amorphous oxide of Ga and Zn in the atomic ratio 1:5, Zn atom (bonded to 4 O; 3.92 Å from the defect) at an O vacancy holding one H (charge -1; as H on metal; the missing O was bonded to 1 Ga and 3 Zn; nearest metals Ga at 1.6 Å, Zn at 1.8 Å, Zn at 2.1 Å, Zn at 2.7 Å and Ga at 3.2 Å) / LAK on r2SCAN geometries (remark: such values missed their lab check; a learned potential made the glass; metals trap two of the electrons, and in HSE06 such forms are almost never as stable as charge +1; the sign means little, as η is near 1) / C_Q (e²qQ/h) of ⁶⁷Zn: -22.3 MHz
amorphous Ga-Zn oxide (Ga:Zn = 5:1), Zn atom (bonded to 5 O at 2.02 to 2.16 Å), defect-free, quenched sample 7 / r2SCAN with semicore states (remark: such values missed their lab check; a learned potential made the glass) / C_Q (e²qQ/h) of ⁶⁷Zn: 25.8 MHz
In-Ga-Zn oxide (amorphous, 1:3:6 metal atomic ratio), Zn atom (bonded to 4 O at 1.87 to 2.32 Å), defect-free, quenched sample 8 / LAK on r2SCAN geometries (remark: such values missed their lab check; a learned potential made the glass) / C_Q (e²qQ/h) of ⁶⁷Zn: -35.7 MHz
amorphous oxide of In and Zn in the atomic ratio 1:3, Zn atom (bonded to 5 O; 3.68 Å from the defect) at an O vacancy with one H 2.4 Å away (charge -1; as H on metal; the missing O was bonded to 1 In and 3 Zn; the metals nearest to the vacant site are In at 1.7 Å, Zn at 1.8 Å, Zn at 2.0 Å, Zn at 2.3 Å and In at 3.3 Å) / DFT (r2SCAN) (remark: such values missed their lab check; a learned potential made the glass; it may ionize in a larger cell; metals trap two of the electrons, and in HSE06 such forms are almost never as stable as charge +1) / C_Q (e²qQ/h) of ⁶⁷Zn: 11.7 MHz / quadrupolar asymmetry: 0.63
amorphous In-Ga-Zn oxide (In:Ga:Zn = 5:1:6), Zn atom (bonded to 4 O at 1.95 to 1.98 Å), defect-free, quenched sample 6 / r2SCAN with semicore states (remark: such values missed their lab check; a learned potential made the glass) / C_Q (e²qQ/h) of ⁶⁷Zn: -7.7 MHz
In-Ga-Zn oxide (amorphous, 1:1:2 metal atomic ratio), Zn atom (neighbours O at 1.86, 1.98 and 2.02 Å; H at 1.63 Å; nearest metal Ga at 2.90 Å; 1.63 Å from the defect) at interstitial H (charge -1; as H on metal; nearest metals Zn at 1.6 Å, In at 1.9 Å, Ga at 2.5 Å, Ga at 3.0 Å and Ga at 3.4 Å) / DFT (r2SCAN) (remark: such values missed their lab check; a learned potential made the glass; usually not the lowest form at this charge; includes a lasting rearrangement of the glass; the sign means little, as η is near 1) / C_Q (e²qQ/h) of ⁶⁷Zn: 18.0 MHz / quadrupolar asymmetry: 0.90
amorphous In-Zn oxide (In:Zn = 1:2), Zn atom (neighbours O at 1.94, 1.95 and 1.96 Å; H at 1.78 Å; nearest metal Zn at 3.12 Å; 1.78 Å from the defect) at an O vacancy with two H 4.1 and 4.2 Å away (charge 0; as two H on metals; the missing O was bonded to 4 In; the metals nearest to the vacant site are In at 2.3 Å, In at 2.6 Å, In at 2.6 Å, In at 2.8 Å and Zn at 3.0 Å) / HSE06 on r2SCAN geometries (remark: such values missed their lab check; a learned potential made the glass) / C_Q (e²qQ/h) of ⁶⁷Zn: 23.7 MHz / quadrupolar asymmetry: 0.48
amorphous oxide of In and Zn in the atomic ratio 1:5, Zn atom (bonded to 3 O and 1 H; to 4 O without the defect; 1.89 Å from the defect) at an O vacancy holding one H (charge +1; as H on metal; the missing O was bonded to 4 Zn; nearest metals Zn at 1.9 Å, Zn at 1.9 Å, Zn at 2.1 Å, Zn at 2.6 Å and Zn at 3.2 Å) / LAK on r2SCAN geometries (remark: such values missed their lab check; a learned potential made the glass) / C_Q (e²qQ/h) of ⁶⁷Zn: 26.4 MHz